Calculated properties

rhombohedral Y$_{2}$SnP (space group R$\bar{3}$m, No. 166)
functional: r2SCAN+rVV10
formation energy per atom: -1.3 eV/atom

cubic Ba$_{2}$RhAuZn$_{6}$ (space group Fm$\bar{3}$m, No. 225)
functional: r²SCAN
formation energy per atom: -0.3 eV/atom

tetragonal C$_{9}$H$_{3}$DyO$_{6}$ (space group P4$_{3}$22, No. 95)
functional: r2SCAN+rVV10
formation energy per atom: -1.0 eV/atom

rhombohedral NiPd$_{2}$Sn$_{4}$ (space group R$\bar{3}$m, No. 166)
functional: r²SCAN
formation energy per atom: -0.3 eV/atom